Simulation summary

silicon [Fd-3m], shear plane (001), shear direction [100], remaining stresses zero; PBEsol (remark: the same calculation in r2SCAN missed its lab check; in r2SCAN an instability sets in before the peak); ideal shear strength (first peak of the true stress): 11.0 GPa
WSi2 [I4/mmm], C11b structure, in shear on (001) along [110], other stresses relaxed; RPBE (remark: the same calculation in r2SCAN missed its lab check); ideal shear strength (first peak of the true stress): 34.1 GPa
Ga2O3 [C2/m], β-gallia-type structure, axes b < c < a, β = 104°, in shear on (100) along [010], other stresses relaxed; PBEsol (remark: the same calculation in r2SCAN missed its lab check; the functionals may not fail in the same way; in r2SCAN an instability sets in before the peak; the crystal gives way abruptly); ideal shear strength (first peak of the true stress): 14.1 GPa
tantalum metal [Im-3m], shear plane (110), shear direction [001], remaining stresses zero; PBEsol (remark: the same calculation in r2SCAN missed its lab check; in r2SCAN an instability sets in before the peak); ideal shear strength (first peak of the true stress): 17.4 GPa
aluminum nitride [P6_3mc], ordered alloy with Cd substituting for 1 of 8 Al atoms, wurtzite, charge-neutral Al7CdN8 supercell, space group P3m1, (10-10)[-12-10] shear, other stress components relaxed; HSE06 on r²SCAN geometries (remark: not checked against measurements; earlier instabilities weren't tested); ideal shear strength (estimated at r2SCAN's peak strain): 15.6 GPa
germanium [Fd-3m], shear plane (001), shear direction [100], remaining stresses zero; HSE06 on r²SCAN geometries (remark: the same calculation in r2SCAN missed its lab check; a rough estimate, from a coarse k-mesh); ideal shear strength (estimated at r2SCAN's peak strain): 10.7 GPa
indium(III) phosphide [F-43m], (111)[11-2] shear superimposed on a constant hydrostatic tensile stress of 2 GPa, other stress components relaxed, stress and strain relative to the hydrostatic state; HSE06 on r²SCAN geometries (remark: not checked against measurements; another distortion may set in much earlier); ideal shear strength (estimated at r2SCAN's peak strain): 5.86 GPa
CaF2 [Fm-3m], fluorite-type structure, in shear on (111) along [11-2], other stresses relaxed; PBEsol (remark: the same calculation in r2SCAN missed its lab check; in r2SCAN an instability sets in before the peak); ideal shear strength (first peak of the true stress): 8.73 GPa
Au [Fm-3m], in shear on (001) along [100], other stresses relaxed; RPBE (remark: the same calculation in r2SCAN missed its lab check; so low a stress is rough, and there may be a later peak); ideal shear strength (first peak of the true stress): 0.86 GPa
tungsten [Im-3m], shear plane (123), shear direction [11-1], remaining stresses zero; r2SCAN (remark: this method missed its lab check); ideal shear strength (first peak of the true stress): 21.5 GPa; ratio of the ideal strength to the shear modulus: 0.124
TiN [Fm-3m], in shear on (110) along [1-10], other stresses relaxed; PBEsol (remark: the same calculation in r2SCAN missed its lab check; in r2SCAN an instability sets in before the peak); ideal shear strength (first peak of the true stress): 32.1 GPa
lithium tantalate [R3c], LiNbO3-type, (0001)[-1100] shear, other stress components relaxed; RPBE (remark: the same calculation in r2SCAN missed its lab check; the functionals may not fail in the same way; in r2SCAN an instability sets in before the peak); ideal shear strength (first peak of the true stress): 6.95 GPa
magnesia [Fm-3m], shear plane (110), shear direction [1-10], remaining stresses zero; r2SCAN (remark: this method missed its lab check; in r2SCAN an instability sets in before the peak); ideal shear strength (first peak of the true stress): 16.0 GPa; ratio of the ideal strength to the shear modulus: 0.143
SiO2 [P3121], α-quartz structure, in shear on (11-20) along [0001], other stresses relaxed; PBEsol (remark: the same calculation in r2SCAN missed its lab check; the functionals may not fail in the same way; the indices depend on the axes' setting, which may be turned 180° about c from the usual one; the crystal gives way abruptly); ideal shear strength (first peak of the true stress): 3.64 GPa
nickel monosilicide [Pnma], structure type MnP, b < a < c, shear plane (010), shear direction [100], all other σ_ij = 0; r2SCAN (remark: this method missed its lab check; not well converged with the k-mesh, so an early peak may not be real); ideal shear strength (first peak of the true stress): 16.3 GPa; ratio of the ideal strength to the shear modulus: 0.116
gallium(III) arsenide [F-43m], shear plane (110), shear direction [1-10], remaining stresses zero; HSE06 on r²SCAN geometries (remark: the same calculation in r2SCAN missed its lab check; another distortion may set in much earlier); ideal shear strength (estimated at r2SCAN's peak strain): 7.71 GPa
STO [Pm-3m], cubic perovskite structure, relaxed shear deformation along [110] on (001); HSE06 on r²SCAN geometries (remark: the same calculation in r2SCAN missed its lab check; in r2SCAN the structure is unstable, or nearly so, even before it's strained; earlier instabilities weren't tested); ideal shear strength (estimated at r2SCAN's peak strain): 32.9 GPa
Ni [Fm-3m], in shear on (111) along [11-2], other stresses relaxed; r2SCAN (remark: the same calculation in PBEsol missed its lab check); ideal shear strength (first peak of the true stress): 6.36 GPa
ZrB2 [P6/mmm], AlB2-type structure, in shear on (11-22) along [11-2-3], other stresses relaxed; RPBE (remark: the same calculation in r2SCAN missed its lab check; in r2SCAN an instability sets in before the peak); ideal shear strength (first peak of the true stress): 43.4 GPa
Al [Fm-3m], under a constant hydrostatic pressure of 4 GPa, in shear on (111) along [11-2], other stresses relaxed, stress and strain counted from the hydrostatic state; r2SCAN (remark: not checked against measurements; in r2SCAN an instability sets in before the peak); ideal shear strength (first peak of the true stress): 4.70 GPa; engineering shear strain at the peak stress: 17.5 %
platinum [Fm-3m], shear plane (111), shear direction [-1-12], remaining stresses zero; r2SCAN (remark: this method missed its lab check; a lower, probably false magnetic state was set aside; sensitive to the electronic smearing; in r2SCAN an instability sets in before the peak); ideal shear strength (first peak of the true stress): 4.05 GPa; ratio of the ideal strength to the shear modulus: 0.089
zinc(II) oxide [P6_3mc], wurtzite, (10-11)[-12-10] shear, all other stress components relaxed; r2SCAN (remark: this method missed its lab check); ideal shear strength (first peak of the true stress): 7.99 GPa; ratio of the ideal strength to the shear modulus: 0.197
zirconium mononitride [Fm-3m], shear plane (001), shear direction [110], remaining stresses zero; RPBE (remark: the same calculation in r2SCAN missed its lab check); ideal shear strength (first peak of the true stress): 26.8 GPa
molybdenum disilicide [I4/mmm], C11b phase, pure shear stress on the (011) plane in the [100] direction; RPBE (remark: the same calculation in r2SCAN missed its lab check; in r2SCAN an instability sets in before the peak); ideal shear strength (first peak of the true stress): 24.7 GPa